DFT results

compound & space group & case & method & Bader charge of the K atom in charge state 0 [e] & Bader charge of the K atom in charge state -1 [e] & Bader charge of the K atom in charge state -2 [e] \\
\hline
luzonite Ga3AlAs4 & P-43m & K on Ga's site, an ordered alloy & r2SCAN & 0.74 & 0.72 & 0.72 \\